Computed values

[PBEsol ΔSCF on r2SCAN+rVV10 geometries] α-cristobalite SiO2(101) surface with 2.4 OSi(CH3)3 and 2.4 OH groups per nm², C atom (in C2HF3O2; bonded to 2 O and C, and to C of the surface) of reacted CF3COOH (turned into C3H4F3O2 (with CH3 from the slab, on Si)), areal coverage of 0.61 per square nanometer (remark: not checked against measurements; one of several forms of this termination; other products may be lower): C 1s core-level shift with respect to C bound to 2 O and another C in gaseous CF3COOH = -2.71 eV